Compound; Symmetry; Case; Functional; Remark; Result
diamond cubic Si; Fd-3m; interstitial Li, charge +1; r2SCAN meta-GGA; "such values missed their lab check; one k-point can split like atoms by about 0.3 eV; the frozen core may make Si's shifts 10 to 20% too large"; "initial-state contribution to the Si 2p XPS binding-energy shift from the pristine crystal, averaged over 4 atoms 2.4 Å from the defect centre 0.52 eV; initial-state contribution to the Si 2p XPS binding-energy shift from the pristine crystal, averaged over 6 atoms 2.7 Å from the defect centre 0.46 eV; initial-state contribution to the Si 2p XPS binding-energy shift from the pristine crystal, averaged over 5 atoms 4.5 Å from the defect centre 0.26 eV"
alpha-quartz silicon(IV) oxide; -; Ge_Si-As_Si pair, net charge +1 e; r2SCAN meta-GGA; such values missed their lab check; "Si 2p initial-state CLS (binding-energy scale, perfect-crystal reference) of one atom at a distance of 4.4 Å from the defect centre 0.63 eV; O 1s initial-state CLS (binding-energy scale, perfect-crystal reference) of one atom at a distance of 5.0 Å from the defect centre 0.66 eV"